## RuNbO$_4$ [Cmmm]
SevenNet-0 (machine-learned potential) results
remark: without LO-TO splitting
top optical phonon: 618 cm⁻¹

## PtPd$_3$Ni$_2$Si$_3$ [Amm2]
PBEsol results
remark: without LO-TO splitting
top optical phonon: 405 cm⁻¹

## Hg$_2$SSe [P3m1]
PET-OMAD-S (machine-learned potential) results
remark: without LO-TO splitting
top optical phonon: 242 cm⁻¹

## RuCoSi2 [P4/mmm]
SevenNet-0 (machine-learned potential) results
remark: without LO-TO splitting
top optical phonon: 369 cm⁻¹

## TaNb$_3$Ru$_4$ [Cmmm]
PBE results
remark: without LO-TO splitting
top optical phonon: 246 cm⁻¹

## Mg$_2$CdZnO$_4$ [P4mm]
MACE-MPA-0 (machine-learned potential) results
remark: without LO-TO splitting
top optical phonon: 531 cm⁻¹

## Al2NP [P3m1]
PBE results
remark: without LO-TO splitting
top optical phonon: 628 cm⁻¹

## FeCo$_2$Ni$_3$ [C2/m]
MEAM (force field) results
remark: without LO-TO splitting
top optical phonon: 301 cm⁻¹